Computed values

According to r2SCAN meta-GGA, a hexagonal CoRh₃(202̄1) slab (space group P6₃/mmc) has a surface energy γ of 2.34 J/m².

According to r2SCAN+rVV10, CdIn2GeP4 (space group I-4) has a net magnetic moment μ of 0.00 μB per atom.